First-principles data

GeSSe (P3m1) / PBE+D3(BJ) / lowest ω$_{opt}$(Γ) (< 0 if imaginary): 142.3 cm-1